Simulation summary

formula & symmetry & system & functional & remark & result \\
\hline
zinc-blende InP & F-43m & vacancy of P, net spin 0 μB at charge +3 and 1 μB at charge +2 & HSE06 + one-dimensional multiphonon theory & one charge is never the lowest (negative U); other routes probably dominate; such values missed their lab check badly, and real capture can be far faster & direct multiphonon hole capture cross-section at 300 K, charge state +2 3.5e-19 cm²; direct multiphonon hole capture cross-section at 150 K, charge state +2 1.1e-19 cm²; direct multiphonon hole capture cross-section at 450 K, charge state +2 5.4e-19 cm²; hole trapping coefficient at 300 K via direct multiphonon emission, trap charge state +2 prior to capture 4.9e-12 cm³/s; thermal activation energy of σ$_{p}$ near 300 K, hole capture by the defect in charge state +2 0.03 eV \\
Cl-covered Si(111) with one adatom bound to each topmost Si & - & etch step (*Si)3SiCl + HF(g) → (*Si)3SiF + HCl(g) (HF replacing Cl), lateral cell size: 1.15 nm² & HSE06-D3(BJ)//r2SCAN+rVV10 with a ωB97M-V cluster correction & not checked against measurements & E$_{ads}$ of the reactant (negative if bound) -0.13 eV; reaction energy from separated reactants to separated products -0.12 eV; energy of reaction from infinitely separated reactants to surface-bound products prior to desorption -0.32 eV; desorption energy E$_{des}$ of the volatile product 0.20 eV \\
amorphous SiO$_{2}$ with 4.1 Si-CH$_{3}$ groups/nm² & - & surface Si atom (bonded to 2 O and C, and to Cl of the adsorbate; 1.9 Å below the adsorbate-free surface's top heavy atom) beside reacted HfCl4 (split into Cl3Hf (on O) and Cl (on Si)), adsorbed at a surface density of 0.69 × 10¹⁴ per cm² & PBEsol ΔSCF on r2SCAN+rVV10 geometries & its lab check passed, but had no case like this; one small patch, and a learned potential made the glass; other products may be lower & binding energy E$_{b}$ of the silicon 2p3/2 level with respect to the vacuum level of the surface without adsorbates (calibrated to one measured line) 107.39 eV; ΔBE(Si 2p3/2) vs. the substrate peak -0.45 eV \\
GeS$_{2}$ (amorphous) & - & reaction Ge-S + H2O → Ge-OH + H-S of one molecule with one Ge-S bond, at one 2.14 Å bond picked for a low transition state and for a low product, with the attacked Ge bonded to 3 S, and the leaving S to 2 Ge at an angle of 100° to the bond, in the product & r2SCAN+rVV10 & a learned potential made the glass; the attacked bond doesn't fully break & Bader charge on the attacked Ge atom 1.68 e; Bader charge on the leaving S atom -0.34 e; Bader charge q of the O from the incoming molecule -1.23 e; QTAIM charge of the transferred H atom 0.07 e \\
amorphous Si$_{2}$N$_{2}$O surface with 1.7 NH$_{2}$/nm², 3.4 OH/nm² and 3.4 NH/nm² & - & etch step (*NH)2(*O)SiF + HF(g) + H2O(g) → (*NH)2SiF2 + *OH + H2O(g) (HF breaking the Si-O back bond, with H2O as the proton's relay), cleaving the 1.64 Å bond of the Si initially bound to F, O, N and N at 1.59, 1.64, 1.69 and 1.71 Å, respectively, 1.18 nm² slab cell & transition-state theory on RPBE//r2SCAN+rVV10 & r2SCAN+rVV10 missed its lab check on barriers; a lower path may exist; its edge-sharing tetrahedra may be unusually reactive; one patch of a glass that a learned potential made; one site of one small amorphous model; the surface is metastable, as it has a lower form & log base 10 of the per-second reaction rate constant of the adsorbed species at 25 °C -25.4; log base 10 of the per-second reaction rate constant of the adsorbed species at 250 °C -9.5 \\
bixbyite indium oxide & - & (Al$_{In}$–C$_{O}$) defect complex, most stable configuration of each charge state & HSE06 & an unsure charge correction; not checked against measurements & relaxation volume of the defect with charge +4, electron chemical potential at the VBM 15.3 Å3; trace of the relaxation volume tensor for q = +4, E$_{F}$ at the CBM 39.1 Å3 \\
isolated Ni⁰–Pd⁰ atom pair & - & lowest-lying state found, central collision (b = 0), energy in the centre-of-mass frame & scalar-relativistic MP2 & not checked against measurements & minimum approach distance at an energy of 1000 eV 0.607 Å; minimum approach distance at an energy of 3000 eV 0.4356 Å \\
single interstitial Mo atom in a-Pd$_{80}$Si$_{20}$ & - & largest interstitial voids as initial sites, relaxed, arithmetic mean over sites & r2SCAN & a learned potential made the glass & Bader partial charge of molybdenum at the transition state of the lowest-activation-energy hop 0.97 e; volume assigned to molybdenum by Bader partitioning at the transition state of the lowest-activation-energy hop 13.7 Å3; Mo magmom at the transition state of the easiest hop 0.3 Bohr magnetons; shortest interatomic distance to Mo at the saddle point of the minimum-barrier jump 2.44 Å \\
bare TiN(100) & - & reaction MoCl5 → MoCl4* + Cl* at a full inhibitor layer of benzotriazole (bound by benzotriazole → C6H4N3* + ½ H2; 5.0 per nm²), 1.78 nm² cell, gas at 10 Pa & transition-state theory on r2SCAN+rVV10 & not checked against measurements; from a constrained structure, not a true saddle; its electronic state is in doubt; the adsorbed precursor is ionized, so this holds only at about one per cell; with estimated vibrations & k$_{B}$ T² d ln k/dT for the reaction from the adsorbed state at 400 °C 4.54 eV; log10 of the first-order pre-exponential factor for reaction of the adsorbed species in s⁻¹ at 400 °C 10.8; log k (base 10, k in s⁻¹) for the surface reaction from the adsorbed state at 400 °C -23.2 \\
amorphous Ga-Zn oxide (Ga:Zn = 1:2) & - & Zn atom (bonded to 4 O at 1.87 to 2.00 Å), defect-free, quenched sample 2 & HSE06 on r2SCAN geometries & such values missed their lab check; a learned potential made the glass & nuclear quadrupole coupling constant C_Q of ⁶⁷Zn -17.6 MHz \\
one Ni atom filling a monovacancy 4.2 Å beneath the Ru(0001) surface & - & - & RPBE on rescaled rev-vdW-DF2 geometries & the same calculation in rev-vdW-DF2 missed its lab check on pure metals & ΔE$_{subst}$ with ferromagnetic Ni(s) as source and Ru(s) as sink 0.29 eV \\
SiO$_{2}$/Si(001) (model 2) & - & O atom (bonded to 2 Si at 1.66 to 1.69 Å with an angle of 137°; 1.7 Å from the defect's centre; 1.3 Å into the Si from the interface) at a Si dangling bond (backed by two O and one Si) (charge +1; at the interface) in a stack & HSE06 ΔSCF & atoms' shifts narrowly missed their lab check; one small model of the interface; the defect has rebonded away from its first site; includes this model's interface dipole & O 1s XPS peak shift toward higher binding energy from the average position inside the amorphous SiO$_{2}$ before the defect is introduced -0.80 eV \\
reaction PbOCl(g) → PbO(g) + Cl(g) & - & - & r2SCAN-D4//ωB97X-D3(BJ) & not checked against measurements & dissociation energy at 0 K 2.11 eV \\
rhombohedral YOF & R-3m & H on F's site & DD-RSH-CAM & the host's gap may be too wide & (+2/0) defect level above the top of the valence band 4.50 eV; (+2/0) defect level below the bottom of the conduction band 4.02 eV \\
bare RuAl (110) substrate & - & surface Ru atom (bonded to H, 6 Al and 4 Ru, and to Si of the adsorbate; 0.1 Å above the adsorbate-free surface's top heavy atom; one of 2 alike) beside reacted SiH2(NMe2)2 (split into C4H12N2Si (on Al and Ru) and 2 × H (on Ru)), adsorbed at a surface density of 1.00 × 10¹⁴ per cm² & r2SCAN+rVV10 & other products may be lower & length of the Ru–H bond 1.76 Å; smallest bonded Ru–Al distance 2.56 Å; length of the longest ruthenium–aluminum bond 2.66 Å; smallest bond length d(Ru–Ru) 2.89 Å; largest bond length d(Ru–Ru) 3.02 Å; substrate–adsorbate bond distance d(Ru–Si) 2.35 Å \\
F-terminated m-HfO$_{2}$(-111) (18.3 F nm⁻²) & - & ligand transfer F* + SOCl2 → Cl* + SOFCl, which hands Cl to a top Hf atom (originally bonded to 5 F and 3 O), in-plane supercell area: 1.31 nm2 & rev-vdW-DF2//r2SCAN+rVV10 & r2SCAN+rVV10 missed its lab check on barriers; a higher saddle may lie on the way; other bonds change too; the barrier may be largely the molecule's release from another site; the starting site has a lower form; the surface is metastable, as it has a lower form & E$_{a}$ from the adsorbed state 0.72 eV; energy of the transition state relative to the isolated reactants 0.24 eV; reverse activation energy from the adsorbed products 0.01 eV; overall activation energy with desorption included, taken as the largest climb from any state to a later one 0.93 eV \\
amorphous In-Ga-Zn oxide (In:Ga:Zn = 1:3:6) & - & Zn atom (bonded to 4 O and 1 H; to 4 O without the defect; 2.08 Å from the defect) at interstitial H (charge -1; as H on metal; nearest metals Ga at 1.6 Å, Zn at 2.1 Å, In at 2.7 Å, Zn at 3.2 Å and Ga at 3.3 Å) & HSE06 on r2SCAN geometries & such values missed their lab check; a learned potential made the glass; usually not the lowest form at this charge; includes a lasting rearrangement of the glass & nuclear quadrupole coupling constant C_Q of ⁶⁷Zn -24.0 MHz \\
isolated Cu⁰–I⁰ atom pair & - & vs. E$_{cm}$, classical scattering on the repulsive part of V(r), lowest state found & scalar-relativistic Hartree-Fock & not checked against measurements & cross section for momentum transfer at an energy of 100 eV 4.37 Å²; cross section for momentum transfer at an energy of 300 eV 2.83 Å²; cross section for momentum transfer at an energy of 1000 eV 1.59 Å²; cross section for momentum transfer at an energy of 3000 eV 0.833 Å² \\
second transition state in the aqueous cleavage of the Si-N bond of Si(OH)3-NH2 (a cluster model of silicon nitride) by water (helped by NH4⁺) & - & 3 further explicit waters, etchant at 1 mol/L, associative path; at this point: 2 H transfers & ωB97M-V/SMD//B3LYP-D4 & - & Si(central)–N(leaving) Wiberg index 0.44; IAO net charge q(Si) of the central atom 1.87 e; IAO-derived partial atomic charge on the N being displaced -0.77 e \\
Na on W's site in amorphous W2C & - & mean over sites & r2SCAN & not checked against measurements; a learned potential made the glass; some hops end in hardly any well; only 2 sites gave a value; sites were chosen for an easy hop of the host's atom & migration barrier into a neighboring W vacancy 0.19 eV; E$_{a}$(vacancy hop) − E$_{a}$(W self-hop), from barrier difference minus vacancy binding -0.49 eV \\
amorphous In-Ga-Zn oxide (In:Ga:Zn = 1:3:2) & - & Ga atom (bonded to 4 O; 3.94 Å from the defect) at an O vacancy (charge +2; the missing O was bonded to 1 In, 1 Ga and 1 Zn; nearest metals Zn at 1.7 Å, Ga at 2.0 Å, In at 2.3 Å, Ga at 2.6 Å and Ga at 2.8 Å) & HSE06 on r2SCAN geometries & such values missed their lab check; a learned potential made the glass & ⁷¹Ga quadrupolar coupling constant C_Q -15.6 MHz \\
fcc Cu(100) after random deposition of 7.8 Al atoms per nm² and a subsequent anneal & - & 2 structures sampled and averaged, surface repeat unit of 102 Å² & r2SCAN + Boltzmann transport & this method missed its lab check; the added atoms have clustered & diffusivity of surface scattering, 1 - p (0 if perfectly specular) 0.766; thickness-normalised excess resistivity Δρ·d for one surface of a thick film 8.75 μΩ cm nm \\
(0001)-oriented β-Si$_{3}$N$_{4}$ with a mixed surface termination of F (6.0 per nm²) and NH (6.0 per nm²) & - & ligand transfer F* + Sn(acac)2 → acac* + SnF(acac), which hands acac to a top Si atom (originally bonded to 3 N and 1 F), in-plane supercell area: 1.50 nm2 & rev-vdW-DF2//r2SCAN+rVV10 & r2SCAN+rVV10 missed its lab check on barriers; a lower path may exist & E$_{a}$ from the adsorbed state 2.01 eV; energy of the transition state relative to the isolated reactants 1.42 eV; reverse activation energy from the adsorbed products 1.55 eV; overall activation energy with desorption included, taken as the largest climb from any state to a later one 2.01 eV \\
w-aluminum nitride & - & (V$_{N}$–H$_{i}$) defect complex, charge 0, Cs symmetry, local vibrational mode: the highest of 3, an asymmetric Al-H-Al stretch & r2SCAN & rough, as the stretch pulls hard on its neighbours & vibrational frequency in the harmonic approximation 2210 cm⁻¹; harmonic vibrational frequency of the deuterated defect (H → D) 1575 cm⁻¹ \\
clean monoclinic ZrO$_{2}$(-111) slab & - & O atom (bonded to H and C, and to Zr of the surface; donating an H bond to O) of intact adsorbed acetylacetone (enol), adsorbed at a surface density of 0.75 × 10¹⁴ per cm² & PBEsol ΔSCF on r2SCAN+rVV10 geometries & its lab check passed, but had no case like this; at best metastable, as a reacted form is lower & binding energy E$_{b}$ of the oxygen 1s level with respect to the vacuum level of the surface without adsorbates (calibrated to one measured line) 537.83 eV; ΔBE(O 1s) vs. the substrate peak 2.49 eV \\
an isolated pair of neutral C and Xe atoms & - & lowest electronic state found, relative to the separate atoms & scalar-relativistic CCSD(T) & not checked against measurements & V(r = 1.6 Å) 5.068 eV; V(r = 1.8 Å) 2.041 eV; V(r = 2 Å) 0.788 eV; V(r = 2.2 Å) 0.269 eV; V(r = 2.4 Å) 0.059 eV \\
Al(N(CH$_{3}$)$_{2}$)3F* → Al(N(CH$_{3}$)$_{2}$)3* + F* on the Al-terminated Al$_{3}$Ta(110) surface & - & - & optB88-vdW//rev-vdW-DF2 & this method puts whole depositions too far uphill & energy of reaction with all species adsorbed separately -0.04 eV \\
3C-silicon carbide & F-43m, #216 & Fe$_{i}$, charge state +2, free-carrier scattering neglected & PBEsol (partly with r2SCAN force constants) + T-matrix and Boltzmann transport & the same calculation in r2SCAN missed its lab check on dopants that give free carriers; the defect's scattering is probably a little low; may not be converged in the phonon mesh & k$_{L}$ (300 K, defect conc. 1e17 cm⁻³) 482 W/mK; lattice thermal conductivity at 300 K for a defect concentration of 1 × 10¹⁸ cm⁻³ 475 W/mK; lattice thermal conductivity κ$_{l}$ (300 K, 1e19 defects/cm³) 417 W/mK; lattice thermal conductivity at 300 K for a defect concentration of 1 × 10²⁰ cm⁻³ 238 W/mK; lattice thermal conductivity at 300 K for a defect concentration of 1 × 10²¹ cm⁻³ 91.9 W/mK \\
polar orthorhombic (Pca21) Hf0.5Zr0.5O2 with Ca on 3.12% of the cation sites and compensating vacancies on 1.56% of the O sites & - & stress-free, one quasi-random Zr16Hf15CaO63 cell, lowest unconstrained path found for polarization reversal in 32 formula units & PBEsol & not checked against measurements & energy barrier to polarisation reversal, ΔE$_{b}$ 41.0 meV per formula unit \\
C54-titanium disilicide & - & (Sn$_{Ti}$–V$_{Ti}$) defect complex, at the lowest point of the migration energy curve & PBEsol & a rival form or path lies close; not checked against measurements & relaxation volume ΔV$_{rel}$ 7.5 Å3 \\
SrHfO$_{3}$ perovskite with 2 La on Sr sites and 1 strontium vacancy per 8 f.u. & - & unstressed, most stable arrangement identified, Pm space group & r2SCAN+rVV10 & not checked against measurements & Δr$_{max}$(O) from the ideal site 0.53 Å \\
polar orthorhombic Hf$_{0.5}$Zr$_{0.5}$O$_{2}$ (space group 29) with cation-site Sc at 6.25% and compensating O vacancies on 1.56% of the O sublattice & - & (111) film, 0% epitaxial strain, one Hf$_{15}$Zr$_{15}$Sc$_{2}$O$_{63}$ SQS supercell & r2SCAN+rVV10 & - & mean Born charge of scandium 3.92 e; mean Born charge of hafnium 5.21 e; mean Born charge of zirconium 5.30 e; mean Born charge of oxygen -2.63 e \\